Calculated properties

| Compound | System | Theory | Remark | Result |
|---|---|---|---|---|
| amorphous indium gallium zinc oxide with an atomic ratio of In:Ga:Zn = 2:1:3 | O atom (bonded to 2 In and 2 Zn; 3.37 Å from the defect) at an O vacancy holding two H (charge 0; as two H on metals; the missing O was bonded to 4 In; nearest metals In at 2.2 Å, In at 2.3 Å, In at 2.4 Å, In at 2.8 Å and Zn at 3.0 Å) | HSE06 on r2SCAN geometries | such values missed their lab check; a learned potential made the glass; the sign means little, as η is near 1 | quadrupole coupling C_Q of ¹⁷O -1.65 MHz |
| amorphous indium zinc oxide with an atomic In:Zn ratio of 5:1 | O atom (bonded to 3 In; 2.52 Å from the defect) at interstitial H (charge -1; as H on metal; nearest metals In at 1.7 Å, In at 1.8 Å, In at 2.7 Å, Zn at 3.4 Å and Zn at 3.6 Å) | r2SCAN meta-GGA | such values missed their lab check; a learned potential made the glass; usually not the lowest form at this charge | quadrupole coupling C_Q of ¹⁷O 4.56 MHz; field-gradient asymmetry η 0.81 |
| amorphous gallium zinc oxide with an atomic Ga:Zn ratio of 1:5 | O atom (bonded to 1 Ga and 2 Zn at 1.80 to 1.91 Å), defect-free, melt-quenched sample 3 | r2SCAN meta-GGA | such values missed their lab check; a learned potential made the glass; the sign means little, as η is near 1 | quadrupole coupling C_Q of ¹⁷O -4.44 MHz; field-gradient asymmetry η 0.92 |
| amorphous indium gallium zinc oxide with an atomic ratio of In:Ga:Zn = 1:3:2 | O atom (bonded to 1 In, 1 Ga and 2 Zn; 3.66 Å from the defect) at an O vacancy holding one H (charge +1; as H on metal; the missing O was bonded to 1 Ga and 3 Zn; nearest metals Zn at 1.9 Å, Zn at 1.9 Å, Ga at 2.4 Å, Zn at 3.0 Å and Ga at 3.4 Å) | r2SCAN meta-GGA | such values missed their lab check; a learned potential made the glass | quadrupole coupling C_Q of ¹⁷O 1.45 MHz; field-gradient asymmetry η 0.46 |
| amorphous indium gallium zinc oxide with an atomic ratio of In:Ga:Zn = 2:1:1 | O atom (bonded to 3 In and 1 Ga at 1.89 to 2.48 Å), defect-free, melt-quenched sample 8 | HSE06 on r2SCAN geometries | such values missed their lab check; a learned potential made the glass | quadrupole coupling C_Q of ¹⁷O -3.81 MHz |
| amorphous indium gallium zinc oxide with an atomic ratio of In:Ga:Zn = 1:2:1 | O atom (bonded to 2 In and 1 Ga at 1.83 to 2.16 Å), defect-free, melt-quenched sample 7 | HSE06 on r2SCAN geometries | such values missed their lab check; a learned potential made the glass | quadrupole coupling C_Q of ¹⁷O 5.76 MHz |
| amorphous In-Ga oxide (In:Ga = 1:5) | O atom (bonded to 3 Ga; 2.53 Å from the defect) at an O vacancy holding one H (charge -1; as H on metal; the missing O was bonded to 3 Ga; nearest metals Ga at 1.6 Å, Ga at 1.8 Å, Ga at 2.5 Å, Ga at 3.4 Å and Ga at 3.6 Å) | LAK on r2SCAN geometries | such values missed their lab check; a learned potential made the glass; metals trap two of the electrons, and in HSE06 such forms are almost never as stable as charge +1 | quadrupole coupling C_Q of ¹⁷O 5.35 MHz |
| amorphous In-Ga-Zn oxide (In:Ga:Zn = 2:3:1) | O atom (bonded to 3 In and 1 Zn; 3.37 Å from the defect) at an O vacancy holding two H (charge 0; as two H on metals; the missing O was bonded to 1 In and 2 Ga; nearest metals In at 1.9 Å, Ga at 2.0 Å, Ga at 2.5 Å, Ga at 3.2 Å and Ga at 3.6 Å) | HSE06 on r2SCAN geometries | such values missed their lab check; a learned potential made the glass; includes a lasting rearrangement of the glass | quadrupole coupling C_Q of ¹⁷O 3.13 MHz |
| amorphous indium gallium zinc oxide with an atomic ratio of In:Ga:Zn = 3:2:1 | O atom (bonded to 4 In; 3.26 Å from the defect) at interstitial H (charge -1; as a hydroxyl; nearest metals In at 2.6 Å, Ga at 2.6 Å, In at 2.6 Å, In at 2.6 Å and Ga at 2.9 Å) | HSE06 on r2SCAN geometries | such values missed their lab check; a learned potential made the glass; it may ionize in a larger cell; metals trap two of the electrons, and in HSE06 such forms are almost never as stable as charge +1 | quadrupole coupling C_Q of ¹⁷O -1.61 MHz |
| amorphous In-Ga-Zn oxide (In:Ga:Zn = 1:4:1) | O atom (bonded to 3 Ga; 2.66 Å from the defect) at an O vacancy holding two H (charge 0; as two H on metals; the missing O was bonded to 3 Ga; nearest metals Ga at 2.1 Å, Ga at 2.3 Å, Ga at 2.9 Å, Zn at 3.0 Å and Ga at 3.2 Å) | r2SCAN meta-GGA | such values missed their lab check; a learned potential made the glass; includes a lasting rearrangement of the glass | quadrupole coupling C_Q of ¹⁷O 5.72 MHz; field-gradient asymmetry η 0.42 |
| amorphous In-Ga-Zn oxide (In:Ga:Zn = 5:1:6) | O atom (bonded to 1 In and 3 Zn; 3.81 Å from the defect) at interstitial H (charge +1; as a hydroxyl; nearest metals Zn at 2.4 Å, Zn at 2.4 Å, In at 2.6 Å, Ga at 2.7 Å and In at 2.9 Å) | LAK on r2SCAN geometries | such values missed their lab check; a learned potential made the glass | quadrupole coupling C_Q of ¹⁷O 1.76 MHz |
| amorphous gallium zinc oxide with an atomic Ga:Zn ratio of 1:1 | O atom (bonded to 1 Ga and 2 Zn; 3.12 Å from the defect) at an O vacancy (charge +2; the missing O was bonded to 2 Ga and 1 Zn; nearest metals Ga at 1.8 Å, Zn at 2.5 Å, Ga at 2.6 Å, Ga at 2.7 Å and Ga at 3.4 Å) | LAK on r2SCAN geometries | such values missed their lab check; a learned potential made the glass; includes a lasting rearrangement of the glass; the sign means little, as η is near 1 | quadrupole coupling C_Q of ¹⁷O -3.76 MHz |
| amorphous indium zinc oxide with an atomic In:Zn ratio of 1:2 | O atom (bonded to 3 Zn at 1.86 to 1.90 Å), defect-free, melt-quenched sample 6 | r2SCAN meta-GGA | such values missed their lab check; a learned potential made the glass; the sign means little, as η is near 1 | quadrupole coupling C_Q of ¹⁷O -2.96 MHz; field-gradient asymmetry η 0.95 |
| amorphous indium zinc oxide with an atomic In:Zn ratio of 2:1 | O atom (bonded to 3 In; 2.75 Å from the defect) at an O vacancy holding one H (charge -1; as H on metal; the missing O was bonded to 3 In; nearest metals In at 1.7 Å, In at 2.3 Å, In at 2.5 Å, In at 3.0 Å and In at 3.0 Å) | LAK on r2SCAN geometries | such values missed their lab check; a learned potential made the glass; the structure isn't a minimum in HSE06; it may ionize in a larger cell; metals trap two of the electrons, and in HSE06 such forms are almost never as stable as charge +1 | quadrupole coupling C_Q of ¹⁷O 4.92 MHz |
| amorphous In-Ga oxide (In:Ga = 3:1) | O atom (bonded to 3 In and 1 Ga at 1.86 to 2.27 Å), defect-free, quenched sample 6 | r2SCAN meta-GGA | such values missed their lab check; a learned potential made the glass | quadrupole coupling C_Q of ¹⁷O -1.63 MHz; field-gradient asymmetry η 0.39 |
| amorphous indium gallium oxide with an atomic In:Ga ratio of 1:1 | O atom (bonded to 1 In and 3 Ga; 2.54 Å from the defect) at an O vacancy with one H 3.2 Å away (charge -1; as H on metal; the missing O was bonded to 3 In and 1 Ga; the metals nearest to the vacant site are Ga at 1.7 Å, In at 1.8 Å, In at 2.5 Å, Ga at 3.6 Å and Ga at 3.7 Å) | LAK on r2SCAN geometries | such values missed their lab check; a learned potential made the glass; metals trap two of the electrons, and in HSE06 such forms are almost never as stable as charge +1 | quadrupole coupling C_Q of ¹⁷O -3.33 MHz |
| low-density amorphous InGaZnO4 (5.53 g/cm³) | O atom (bonded to 1 In, 2 Ga and 1 Zn; 2.90 Å from the defect) at interstitial H (charge +1; as a hydroxyl; nearest metals Ga at 2.3 Å, Zn at 2.4 Å, Zn at 2.5 Å, Zn at 2.5 Å and Ga at 2.9 Å) | LAK on r2SCAN geometries | such values missed their lab check; a learned potential made the glass | quadrupole coupling C_Q of ¹⁷O -2.16 MHz |
| amorphous indium gallium zinc oxide with an atomic ratio of In:Ga:Zn = 10:1:1 | O atom (bonded to 4 In; 3.78 Å from the defect) at two interstitial H from a split H2 (charge 0; as one H on metal and a hydroxyl; the metals nearest to either H are In at 1.9 Å, In at 2.0 Å, In at 2.5 Å, In at 2.6 Å and In at 2.7 Å) | LAK on r2SCAN geometries | such values missed their lab check; a learned potential made the glass | quadrupole coupling C_Q of ¹⁷O 2.47 MHz |
| amorphous In-Zn oxide (In:Zn = 1:5) | O atom (bonded to 1 In and 2 Zn; to 1 In and 3 Zn without the defect; 2.71 Å from the defect) at an O vacancy holding two H (charge 0; as two H on metals; the missing O was bonded to 4 Zn; nearest metals Zn at 1.7 Å, Zn at 2.0 Å, Zn at 2.1 Å, Zn at 2.6 Å and In at 3.1 Å) | r2SCAN meta-GGA | such values missed their lab check; a learned potential made the glass | quadrupole coupling C_Q of ¹⁷O 4.26 MHz; field-gradient asymmetry η 0.36 |
| amorphous Ga2O3 | O atom (bonded to 3 Ga; 2.41 Å from the defect) at interstitial H (charge +1; as a hydroxyl; nearest metals Ga at 2.3 Å, Ga at 2.6 Å, Ga at 2.7 Å, Ga at 2.7 Å and Ga at 2.9 Å) | HSE06 on r2SCAN geometries | such values missed their lab check; a learned potential made the glass | quadrupole coupling C_Q of ¹⁷O 4.56 MHz |
| amorphous indium gallium oxide with an atomic In:Ga ratio of 1:2 | O atom (bonded to 1 In and 2 Ga; 3.90 Å from the defect) at interstitial H (charge -1; as H on metal; nearest metals Ga at 1.7 Å, In at 1.9 Å, In at 2.4 Å, Ga at 2.9 Å and Ga at 3.4 Å) | LAK on r2SCAN geometries | such values missed their lab check; a learned potential made the glass; usually not the lowest form at this charge | quadrupole coupling C_Q of ¹⁷O 3.90 MHz |
| amorphous indium gallium oxide with an atomic In:Ga ratio of 2:1 | O atom (bonded to 2 In and 1 Ga; 3.80 Å from the defect) at interstitial H (charge -1; as H on metal; nearest metals In at 1.7 Å, Ga at 2.6 Å, In at 2.8 Å, In at 3.0 Å and In at 3.4 Å) | LAK on r2SCAN geometries | such values missed their lab check; a learned potential made the glass; usually not the lowest form at this charge; includes a lasting rearrangement of the glass | quadrupole coupling C_Q of ¹⁷O 2.43 MHz |
| amorphous Ga-Zn oxide (Ga:Zn = 2:1) | O atom (bonded to 2 Ga and 1 Zn; 3.73 Å from the defect) at an O vacancy holding one H (charge +1; as H on metal; the missing O was bonded to 2 Ga and 1 Zn; nearest metals Ga at 2.1 Å, Zn at 2.4 Å, Ga at 2.5 Å, Ga at 2.6 Å and Zn at 3.2 Å) | r2SCAN meta-GGA | such values missed their lab check; a learned potential made the glass | quadrupole coupling C_Q of ¹⁷O 3.67 MHz; field-gradient asymmetry η 0.74 |
| amorphous Ga-Zn oxide (Ga:Zn = 5:1) | O atom (bonded to 1 Ga and 2 Zn; 3.28 Å from the defect) at an O vacancy holding one H (charge +1; as H on metal; the missing O was bonded to 3 Ga and 1 Zn; nearest metals Ga at 1.7 Å, Ga at 2.1 Å, Ga at 2.3 Å, Zn at 2.8 Å and Ga at 3.5 Å) | r2SCAN meta-GGA | such values missed their lab check; a learned potential made the glass | quadrupole coupling C_Q of ¹⁷O 4.95 MHz; field-gradient asymmetry η 0.68 |
| amorphous indium zinc oxide with an atomic In:Zn ratio of 1:1 | O atom (bonded to 2 In and 2 Zn; 3.12 Å from the defect) at an O vacancy (charge 0; the missing O was bonded to 2 In and 2 Zn; nearest metals In at 1.7 Å, In at 2.0 Å, Zn at 2.1 Å, Zn at 2.5 Å and In at 3.6 Å) | LAK on r2SCAN geometries | such values missed their lab check; a learned potential made the glass | quadrupole coupling C_Q of ¹⁷O 1.91 MHz |
| amorphous indium gallium zinc oxide with an atomic ratio of In:Ga:Zn = 1:3:6 | O atom (bonded to 2 Ga and 1 Zn; to 2 Ga and 2 Zn without the defect; 2.41 Å from the defect) at an O vacancy holding one H (charge -1; as H on metal; the missing O was bonded to 1 Ga and 3 Zn; nearest metals Zn at 1.9 Å, Zn at 2.0 Å, Ga at 2.1 Å, Zn at 2.7 Å and Ga at 2.8 Å) | r2SCAN meta-GGA | such values missed their lab check; a learned potential made the glass; metals trap two of the electrons, and in HSE06 such forms are almost never as stable as charge +1 | quadrupole coupling C_Q of ¹⁷O -3.58 MHz; field-gradient asymmetry η 0.86 |
| amorphous indium gallium zinc oxide with an atomic ratio of In:Ga:Zn = 4:1:1 | O atom (bonded to 2 In, 1 Ga and 1 Zn; 3.42 Å from the defect) at interstitial H (charge -1; as a hydroxyl; nearest metals Zn at 2.4 Å, In at 2.5 Å, Zn at 2.7 Å, In at 2.8 Å and In at 3.0 Å) | r2SCAN meta-GGA | such values missed their lab check; a learned potential made the glass; it may ionize in a larger cell; metals trap two of the electrons, and in HSE06 such forms are almost never as stable as charge +1 | quadrupole coupling C_Q of ¹⁷O 2.58 MHz; field-gradient asymmetry η 0.26 |
| amorphous In-Ga-Zn oxide (In:Ga:Zn = 3:1:1) | O atom (bonded to 2 In and 2 Zn at 1.96 to 2.21 Å), defect-free, quenched sample 5 | HSE06 on r2SCAN geometries | such values missed their lab check; a learned potential made the glass | quadrupole coupling C_Q of ¹⁷O 1.92 MHz |
| amorphous In2O3 | O atom (bonded to 4 In; 3.94 Å from the defect) at an O vacancy holding one H (charge +1; as H on metal; the missing O was bonded to 4 In; nearest metals In at 2.0 Å, In at 2.4 Å, In at 2.5 Å, In at 2.6 Å and In at 3.4 Å) | HSE06 on r2SCAN geometries | such values missed their lab check; a learned potential made the glass | quadrupole coupling C_Q of ¹⁷O -1.77 MHz |